First-principles data

- SrPa2O6 in P63/mcm: DD-r2SCANH with spin-orbit coupling calculated band gap 6.15 eV
- NaTaCl6 in P312: HSE06 calculated band gap 4.05 eV
- Ni2Se in R-3m: HSE06 calculated band gap 0.00 eV
- CaPb2TeO6 in P21/c: HSE06 calculated band gap 4.14 eV
- PbCrO3 in R-3: r2SCAN+rVV10 calculated band gap 0.00 eV
- Mg4CdZnN4 in P4/mmm: DD-r2SCANH with spin-orbit coupling calculated band gap 3.08 eV
- RbNa2HoBr6 in C2: HSE06 (remark: 4f levels left out) calculated band gap 5.83 eV
- KAgBi2O4 in C2/m: HSE06 calculated band gap 2.97 eV
- Fe8P in R-3: PBE calculated band gap 0.00 eV
- NaLiMn2Cl6 in P21212: HSE06 calculated band gap 5.33 eV
- Sc2CoAl4Ge2 in I4/mmm: r2SCAN calculated band gap 0.00 eV
- NaPt4Ga2 in P42/mnm, no spin: r2SCAN calculated band gap 0.00 eV
- BaAgAs in P63/mmc: HSE06 calculated band gap 0.69 eV
- SbCN3 in R-3c: PBE0 calculated band gap 2.89 eV
- CaCu2Ge2 in I4/mmm: r2SCAN calculated band gap 0.00 eV
- ordered HgI0.5Br0.5 in I4mm: HSE06 calculated band gap 2.54 eV